Calculated properties

formula  space group  theory  result  experiment
Mg3B7O13F boracite  -  DFT-r2SCAN  hole effective mass in the ab plane 7.6 m0; mh* (∥ c) 2.8 m0  -
hexagonal TlNiCl3  P63/mmc  r2SCAN+U  hole effective mass in the ab plane 3.5 m0; mh* (∥ c) 4.0 m0  -
AgTeSe  P1  r2SCAN+rVV10  mh at 17° to the (001) plane normal 0.26 m0; hole band mass in a direction inclined at 19° to [100] 1.4 m0; effective hole mass along a direction 19 degrees from the crystallographic b axis 3.1 m0  -
10H-SiC  P3m1  DFT-r2SCAN  hole effective mass in the ab plane 1.2 m0; mh* (∥ c) 2.4 m0  SiC (4H, P63mc): hole mass = 0.66 m_e (in the basal plane, 298 K); SiC (6H, P63mc): hole mass = 1.85 m_e (along c)
trigonal TlCrGeCl6  P312  r2SCAN+U+rVV10  hole effective mass in the ab plane 2.9 m0; mh* (∥ c) 2.4 m0  -
triclinic C32H28Cl2CuN4O2  P-1  r2SCAN+rVV10  mh* (∥ c) 9.1 m0; effective hole mass along a direction tilted 12° from the normal to the b–c plane 49 m0  -
rhombohedral TmHIBr  R3m  r2SCAN+rVV10  hole effective mass in the ab plane 0.88 m0; mh* (∥ c) 1.3 m0  -
monoclinic C16H16  P21/c  r2SCAN+rVV10  effective mass of holes in the a direction 0.84 m0; hole effective mass along the b axis 5.4 m0; hole effective mass perpendicular to the ab plane 12 m0  -
triclinic C16H18N4O4  P-1  r2SCAN+rVV10  hole effective mass along the b axis 2.5 m0  -
monoclinic Cs2NaAs7  P21/c  r2SCAN+rVV10  hole effective mass at 21° from the c axis 0.85 m0; hole effective mass along the b axis 1.6 m0; hole effective mass mh* at 20° to the [10−1] axis 2.4 m0  -
trigonal SrCo2F6  P-31m  r2SCAN+U  hole effective mass in the ab plane 15 m0  -
tetragonal MnGa2O4  I-4  r2SCAN+U  hole effective mass in the ab plane 17 m0; mh* (∥ c) 14 m0  -
monoclinic CsSrNbSe4  P21/m  r2SCAN+rVV10  hole effective mass along the b axis 0.47 m0; hole band mass in a direction inclined at 5° to [100] 2.2 m0; mh at 5° to the (001) plane normal 18 m0  -
monoclinic Rb3TaCl2F6  C2/m  DFT-r2SCAN  hole effective mass along the b axis 5.1 m0; mh* (∥ c) 5.3 m0  -
monoclinic C12H19N3O3  P21  r2SCAN+rVV10  hole effective mass along the b axis 4.2 m0; effective hole mass along a direction tilted 9° from the normal to the b–c plane 34 m0  -
triclinic C18H20CuN2O4  P-1  r2SCAN+rVV10  hole band mass in a direction inclined at 5° to [100] 1.1 m0; effective hole mass along a direction 9 degrees from the crystallographic b axis 20 m0  -
UO2(H3PO2)(H2PO2)2  P212121  DFT-r2SCAN  hole effective mass along the b axis 2.8 m0; effective mass of holes in the a direction 11 m0; mh* (∥ c) 18 m0  -
olivine-type Na2BeF4  -  DFT-r2SCAN  hole effective mass along the b axis 8.8 m0; effective mass of holes in the a direction 17 m0  -
monoclinic Ba3Mn2NbO9  C2/m  r2SCAN+U  hole effective mass mh* at 3° to the [10−1] axis 0.18 m0; hole effective mass along the b axis 3.6 m0; hole effective mass mh* at 17° to the [101] axis 4.6 m0  -
monoclinic Ag2CdSiTeSe3  Cm  r2SCAN+rVV10  hole effective mass along the b axis 0.36 m0; hole band mass in a direction inclined at 5° to [100] 1.9 m0; mh at 5° to the (001) plane normal 3.1 m0  -
Ra(HF2)2  Fddd  DFT-r2SCAN  hole effective mass along the b axis 6.5 m0; mh* (∥ c) 13 m0; effective mass of holes in the a direction 15 m0  -
NaMg4Bi3  R-3m  r2SCAN+rVV10  hole effective mass in the ab plane 0.58 m0; mh* (∥ c) 1.4 m0  -
triclinic C12H8CuN5S2  P-1  r2SCAN+rVV10  hole band mass in a direction inclined at 9° to [100] 4.9 m0; hole effective mass mh* at 13° to the [1−11] axis 11 m0  -
matlockite-type BaIF  -  r2SCAN+rVV10  hole effective mass in the ab plane 1.3 m0; mh* (∥ c) 16 m0  -
rhombohedral HgZr4S8  R-3m  r2SCAN+rVV10  hole effective mass in the ab plane 0.51 m0; mh* (∥ c) 0.12 m0  -
orthorhombic Fr4RbBr5  Immm  r2SCAN+rVV10  hole effective mass along the b axis 2.1 m0; effective mass of holes in the a direction 14 m0; mh* (∥ c) 25 m0  -
orthorhombic Li5MoBr8  Cmmm  r2SCAN+U  effective mass of holes in the a direction 12 m0; mh* (∥ c) 23 m0  -
monoclinic Tl2TeI4Cl2  C2/m  r2SCAN+rVV10  hole effective mass at 2° from the c axis 1.3 m0; hole effective mass along the b axis 1.5 m0; effective hole mass along a direction tilted 2° from the normal to the b–c plane 7.3 m0  -
orthorhombic Co2MnO6  Cmce  r2SCAN+U+rVV10  hole effective mass along the b axis 1.4 m0; mh* (∥ c) 1.4 m0; effective mass of holes in the a direction 4.9 m0  -
hexagonal BaLuSi4N7  P63mc  DFT-r2SCAN  hole effective mass in the ab plane 7.4 m0; mh* (∥ c) 0.81 m0  -
orthorhombic Sm2ZrS5  Pnma  DFT-r2SCAN  mh* (∥ c) 0.48 m0; hole effective mass along the b axis 0.73 m0; effective mass of holes in the a direction 0.98 m0  -
tetragonal Ac2HfN2Se2  I4/mmm  DFT-r2SCAN  hole effective mass in the ab plane 0.36 m0; mh* (∥ c) 2.3 m0  -